Simulation summary

GGA-PBEsol gives Va_Al^{0} (next to 4 Co and 4 Ni) in tetragonal Co2PtNi2Al5 in P4mm, #99 (cell size N_atoms = 40) a density of states within about 0.4 eV of the Fermi level of 0.457 states/eV per atom.

r2SCAN+D3(BJ) gives Bi5SbTe4S5 in Cm a density of 6.788 g/cm³, a mean distance to the nearest neighbour of 2.821 Å, a lattice constant a of 21.40 Å, a lattice constant b of 4.160 Å, a lattice constant c of 10.25 Å and a β of the conventional cell of 100.0 °.

GAM predicts that orthorhombic lead(II) oxide in P2_12_12_1, #19 (remark: doubtful: it includes the strain energy of another functional's geometry) has a formation energy of -0.94 eV per atom. As measured, PbO (α, red, tetragonal, P4/nmm) has a formation enthalpy of -218.99 kJ/mol (298.15 K).

GGA-PBEsol predicts that the (100) tetragonal NaAg2AsO4 surface in I-42m, #121 (slab thickness = 7.4 Å) has an electron affinity of 5.30 eV.

HSE predicts that the (110) orthorhombic Sc2PdCuAl4 surface in Amm2, #38 (slab thickness = 8.8 Å) (remark: doubtful: it includes the strain energy of another functional's geometry) has a surface energy of 1.93 J/m².

r²SCAN gives Ga_Zn in cubic TiFe4Zn in F-43m, #216 (1 out of 4) (remark: doubtful) a lattice constant a of 6.743 Å, a mean distance from the doped site to its 16 nearest neighbours of 2.825 Å and a change in volume per atom of -0.900 %.

EAM (force field) predicts that the (100) surface of MgPd2Ag6 in C2/m (11.5 Å film) has a surface energy of 1.17 J/m².

r²SCAN predicts that Co_Pt in tetragonal La2ScPt2 in P4/mbm, #127 (1 out of 12) has a density of states within about 0.4 eV of the Fermi level of 0.957 states/eV per atom.

MACE-MPA-0 (machine-learned potential) predicts that tetragonal ordered AlP0.5As0.5 in I-42d, #122 has a lowest optical phonon at the zone centre (negative if imaginary) of 117.0 cm⁻¹.

HSE gives SnGe3Se3Te in R3m a lattice constant a of 4.059 Å, a lattice constant c of 42.91 Å, a density of 5.703 g/cm³, a mean distance to the nearest neighbour of 2.734 Å and a shortest distance between two atoms of 2.673 Å.

HSE06+D3 predicts that a two-dimensional structure of monoclinic CuAsF5 in C2/c, #15 (number of layers: 2) (remark: not the ground state) has a net magnetic moment of 0.14 μB per atom.

DFT-LDA gives the (010) orthorhombic strontium metasilicate surface in Pna2_1, #33 (slab thickness = 5.6 Å) a calculated band gap of 4.02 eV.

HSE gives Lu substituting for Mg in ilmenite-type MgGeO3 in R-3 (1 in 8) (remark: doubtful: it includes the strain energy of another functional's geometry) a substitution energy of 1.42 eV.

r²SCAN predicts that monoclinic ZrTi2PdSi4 in Pm, #6 has a formation energy of -0.61 eV per atom.

r²SCAN predicts that W_Ti (site 4 of 5) in monoclinic Ti5VC2N4 in Cm, #8 (1 out of 15) has a substitution energy of 3.81 eV.

r²SCAN gives Ga substituting for Ge in TaW4Ge2Si8 in I4/mmm (25% Ga) a density of states within about 0.4 eV of the Fermi level of 0.177 states/eV per atom.

PET-OMAD-S (machine-learned potential) predicts that monoclinic Sr2CaLaTe4 in P2/m, #10 has a formation energy of -1.60 eV per atom.

HSE predicts that the (100) tetragonal RuZn3 surface in I4/mmm, #139 (slab thickness = 3.7 Å) has a work function of 3.70 eV.

SOGGA predicts that the (0001) hexagonal TaCo3 surface in P6_3/mmc, #194 (slab thickness = 8.2 Å) has a net magnetic moment of 0.56 μB per atom.

r²SCAN predicts that Co_Fe in cubic Fe3Pt in Pm-3n, #223 (1 out of 24) has a density of states within about 0.4 eV of the Fermi level of 0.517 states/eV per atom, a spin polarisation near the Fermi level of -48.73 %, a net spin moment of the cell of 72.96 μB and a largest spin moment on one atom of 3.129 μB.

GGA-PBEsol predicts that hexagonal ZrAgAl in P-62m, #189 has a volume of 18.3 Å³ per atom.

GGA-PBEsol predicts that the (11-20) rhombohedral FePt2Ni2 surface in R3m, #160 (slab thickness = 9.3 Å) has a net magnetic moment of 0.95 μB per atom.

HSE predicts that the (010) orthorhombic TiCoSn surface in Pnma, #62 (slab thickness = 8.1 Å) has a work function of 4.14 eV.

GGA-PBEsol gives the (11-20) rhombohedral Al2B2P3Sb surface in R3m, #160 (slab thickness = 7.3 Å) an electron affinity of 4.55 eV.

r2SCAN+SOC predicts that the (0001) trigonal Rh2In3 surface in P-3m1, #164 (slab thickness = 10.9 Å) has a density of states within about 0.2 eV of the Fermi level of 0.517 states/eV per atom.

WC gives a (010) film of VHf3NbC5 (about 9 Å thick (on the ordered crystal's own axes)) a density of states within about 0.2 eV of the Fermi level of 0.232 states/eV per atom.

r²SCAN gives rhombohedral Ba4HfRu3O12 in R-3m, #166 a volume of 14.0 Å³ per atom.

BLYP predicts that a thin film exposing the (10-10) face of Ca3IrAl3Si2 (film thickness ~12 Å, plane indexed on the ordered lattice) has a density of states within about 0.2 eV of the Fermi level of 0.617 states/eV per atom.

r²SCAN predicts that TaNb3Co6Cu2 in Cm has a lattice constant a of 8.232 Å, a lattice constant b of 4.803 Å and a lattice constant c of 8.189 Å.

HSE gives orthorhombic Pd3Ag5 in Cmmm, #65 a density of states within about 0.4 eV of the Fermi level of 0.243 states/eV per atom.

HSEsol gives a thin film exposing the (110) face of Co2ZnSi (thickness t ≈ 11 Å (ordered-cell indices), Ni substitution at the outermost Co sites) a calculated band gap of 0.00 eV.

vdW-DF3-opt2 predicts that IrGe4 in P3121 has a density of states within about 0.4 eV of the Fermi level of 0.269 states/eV per atom.